First-principles data

formula & symmetry & case & method & remark & conduction-band effective mass [m_0] \\
\hline
C3H2F6O4S2 & P21 & at 4 GPa & HSE06+D3 & doubtful: two programs disagree under rVV10 & 3.33 \\
H2Ca2O3 & P-3m1 & -0.8% strain applied along the [11-20] axis & r2SCAN+rVV10 & - & 0.52 \\
Li3AcAs2 & P-3m1 & - & r2SCAN & - & 0.34 \\
BeZnSiGeAs4 & C2 & ordered variant in C2 & GLLB-SC & doubtful & 0.39 \\
Cl & Cmce & +2.25% strain applied along the [100] axis & r2SCAN+D3(BJ) & - & 2.29 \\
corundum-type In2S3 & - & +1.5% strain applied along the [0001] axis & r2SCAN & - & 0.10 \\
Ba4SnGe3O12 & P1 & - & PBEsol & - & 0.52 \\
C20H17N3O3 & P1 & at 2 GPa & rVV10 & doubtful & 4.41 \\
C38H22 & P21/c & at 1 GPa & r2SCAN+D3(BJ) & doubtful: two programs disagree under rVV10 & 2.83 \\
B-Ta2O5 & C2/c & biaxially strained by +2% in the (100) plane & BEEF-vdW & - & 1.35 \\
K4BeAsP & R3m & - & r2SCAN & - & 0.31 \\
Yb2O2S & P-3m1 & at 12 GPa & PBEsol & - & 0.63 \\
CsYS2 & R-3m & - & HSE06 & - & 0.47 \\
Ba2Bi2O5 & P21/c & - & PBEsol & - & 0.60 \\
BiSeI & P21/m & biaxially strained by -0.5% in the (100) plane & rev-vdW-DF2 & - & 0.21 \\
Pb6SiSe8 & F-43m & - & PBEsol & - & 0.37 \\